First-principles data

Task: estimate the DD-PBE0 on HSE06 geometries result for a vacancy on the silicon sublattice (V_Si) in zinc-blende Si0.5Ge0.5 (an ordered alloy, charge -3, spin 1/2, about C2v symmetry, nucleus: Ge with 4 Si at 2.41 to 2.43 Å, 4.18 Å from the atom with the most spin, mean of 2 alike) (remark: rough, as it's sensitive to the k-mesh; the isotropic part lacks core polarization).
Answer: isotropic ⁷³Ge hyperfine coupling a -8.91 MHz and axial ⁷³Ge hyperfine coupling b (A∥ = a + 2b) -1.59 MHz